Computed values

[ωB97M-V//r2SCAN+rVV10] α-cristobalite SiO2(101) with 4.9 single silanols per nm², reaction O-SiMe2(NMe2)* + MeOH → O-SiMe2(OMe)* + HNMe2 (co-reactant's ligand exchange; following O-H* + SiMe2(NMe2)2 → O-SiMe2(NMe2)* + HNMe2; the grafted Si is bonded to one O of the surface), 1.63 nm² cell (remark: not checked against measurements): adsorption energy before reaction, E(adsorbed) − E(separated) = -0.75 eV, net reaction energy including product desorption, from separated reactants to separated products = -0.34 eV, ΔE_rxn from the separated reactants to the separated products, at the most favourable site found = -0.44 eV
[scalar-relativistic MP2] an isolated pair of neutral H and Fe atoms, lowest electronic state found, head-on collision, by centre-of-mass energy (remark: not checked against measurements; less sure, as one determinant describes the pair poorly): r_min at 1 eV = 1.075 Å
[r2SCAN meta-GGA] polar orthorhombic (Pca21) HfO2 with Ga on 12.5% of the cation sites and Ta on 12.5% of the cation sites, stress-free, one quasi-random Hf24Ga4Ta4O64 cell, single domain, axis 1 the long one and 3 along the polarization as counted from fluorite (remark: not checked against measurements; the polar phase is strongly distorted; functionals disagree widely): piezoelectric strain coefficient d33,f of a laterally clamped film, along c = -11.88 pm/V
[optB88-vdW//rev-vdW-DF2] adlayer of atomic O on Ni-terminated δ-Ni2Si(100) (axes b < a < c), surface cell area 1.05 nm² (remark: not checked against measurements): integral formation energy per adsorbate at 1.0 nm⁻², referred to gaseous O2 = -2.74 eV, integral formation energy per adsorbate at 3.8 nm⁻², referred to gaseous O2 = -2.72 eV, integral formation energy per adsorbate at 5.7 nm⁻², referred to gaseous O2 = -2.62 eV
[LAK on r2SCAN geometries] amorphous indium gallium zinc oxide with an atomic ratio of In:Ga:Zn = 4:1:1, 102 O atoms, undefected host, quenched structure no. 2 (remark: such values missed their lab check; a learned potential made the glass): site-averaged absolute value of C_Q for ¹⁷O (all O sites) = 3.15 MHz, mean absolute value of C_Q (e²qQ/h) for ¹⁷O at the 42 sites bound to 3 metal centres = 4.40 MHz, mean absolute value of C_Q (e²qQ/h) for ¹⁷O at the 60 sites bound to 4 metal centres = 2.28 MHz
[GGA-PBEsol] w-AlN:Gd with Gd at 33.3% of cation sites, (0001)-oriented film at +3% biaxial strain, single Al32Gd16N48 special quasirandom structure (remark: the same calculation in r2SCAN+rVV10 missed its lab check): thickness-extensional coupling factor squared, k_t² = 18.0 %
[PBEsol + Kubo-Greenwood] metallic rhodium (space group #225), aluminum atoms randomly occupying rhodium lattice sites, defect-to-lattice-site ratio 5.8:100, frozen ions, orientationally averaged (remark: not checked against measurements): residual (zero-temperature) resistivity = 19.9 μΩ·cm, concentration-normalised residual resistivity of the defects = 3.4 μΩ cm per % of sites
[r2SCAN+rVV10] La-doped monoclinic ZrO2 (P21/c) with La on 12.5% of cation sites and charge-compensating vacancies on 3.12% of O sites, fully relaxed, single Zr28La4O62 SQS: Born effective charge Z* of La (average) = 4.30 e, Born effective charge Z* of Zr (average) = 5.25 e, Born effective charge Z* of O (average) = -2.65 e
[PBE0-D3(BJ) on r2SCAN+rVV10 geometries] borophosphosilicate glass (Si28B6P4O75, B:P:Si = 3:2:14), one NO molecule, bottleneck in one cell, ring of 5 Si + 3 B + 2 P + 10 O, center 1.93 Å from the closest atom of the pristine glass, closest contact d(N–O) = 2.33 Å (remark: not checked against measurements; the glass is a bond-switching model; the search can miss sites where the gas takes an electron or reacts): permeation barrier (highest point on the lowest-barrier path through the glass, relative to the free gas) = 0.85 eV, E_a for diffusion (highest transition state on the easiest route through the glass vs. the most stable site) = 1.12 eV
[B3LYP-D4/C-PCM] second transition state in the aqueous cleavage of the Si-O bond of Si(CH3)(OH)2-OSiH3 (a cluster model of a low-k organosilicate) by HF with HCl, 3 further explicit waters, etchant at 1 mol/L, its parts already together, associative path; at this point: H transfer: internuclear distance of the scissile Si–O bond to the leaving group = 1.880 Å, unsigned wavenumber of the imaginary mode = 433 cm-1
[r2SCAN-D4//PBE0-D3(BJ)] gas-phase reaction Bi(OMe)3 → BiH(OMe)2 + HCHO (remark: not checked against measurements): reaction enthalpy change, ΔH_rxn (298 K) = 137.1 kJ mol⁻¹
[r2SCAN meta-GGA] S substituting for Si at the coincidence interface of Si-terminated CoSi2(111) with bcc Ta(110), A = 1.22 nm² per solute, coincidence lattice of 5:8 surface meshes, azimuthal rotation 24.7°, Ta strained by 0.5% and -1.5% (remark: this method missed its lab check; an idealized interface, with no sites tried inside the Ta; the conductor would break within itself first): free-surface minus interface segregation energy per solute atom (Rice-Wang, negative = embrittling), with the solute on the CoSi2 fracture surface = -1.08 eV, change in work of separation per unit area, solute on the CoSi2 fracture surface = -0.14 J m⁻²
[rev-vdW-DF2 with spin-orbit coupling] a parallel bilayer of WS2 in AbA BcB stacking, under a vertical pressure of 4 GPa, sites lettered from the bottom, anions in capitals (remark: not checked against measurements): splitting between the two highest valence bands at K = 133 meV, difference in mean electrostatic potential at the atomic sites (upper layer minus lower) = -110.5 mV
[HSE06 on r2SCAN geometries] amorphous In-Ga-Zn oxide (In:Ga:Zn = 3:1:1), In atom (bonded to 5 O; 3.69 Å from the defect) at an O vacancy holding one H (charge -1; as H on metal; the missing O was bonded to 2 In and 1 Zn; nearest metals Ga at 1.1 Å, Zn at 1.8 Å, Zn at 2.0 Å, In at 3.3 Å and Zn at 3.4 Å) (remark: such values missed their lab check, which had only other elements; a learned potential made the glass; it may ionize in a larger cell; metals trap two of the electrons, and in HSE06 such forms are almost never as stable as charge +1): ¹¹⁵In quadrupolar coupling constant C_Q = -303 MHz
[r2SCAN ΔSCF on HSE06 geometries] amorphous InGaZnO4 with an amorphous SiO2 overlayer (model #2), O atom (bonded to 2 Si at 1.67 to 1.73 Å and 1 In at 2.26 Å; 5.1 Å from the defect's centre; 1.8 Å into the amorphous SiO2 from the interface) at an O vacancy (charge 0; 0.4 Å into the amorphous SiO2 from the interface) in a stack (remark: atoms' shifts narrowly missed their lab check; one small model of the interface; includes a wider rearrangement of the stack; includes this model's interface dipole): O 1s chemical shift from the average binding energy in the bulk-like region of the amorphous InGaZnO4 in the absence of the defect = 2.32 eV
[a mean-field microkinetic model on optB88-vdW//rev-vdW-DF2 (worse than guessing on published processes)] RhF6/purge/Si2H6/purge sequence for thermal RhSi ALD on MnP-structured RhSi(011) with Si termination (cell axes b < a < c), doses: 10 Pa for 2 s then 100 Pa for 10 s, with 5 s purges (remark: this model missed its lab check; some by-products' volatility is assumed; saturation is unsure, as dense layers rebuild the surface; self-limited growth; the amount may depend on the film's assumed reach): net Rh growth per cycle at 100 °C = 7.1 atoms/nm², net Si growth per cycle at 100 °C = 9.4 atoms/nm², net Rh growth per cycle at 200 °C = 9.1 atoms/nm², net Si growth per cycle at 200 °C = 12 atoms/nm², net Rh growth per cycle at 300 °C = 11 atoms/nm², net Si growth per cycle at 300 °C = 15 atoms/nm²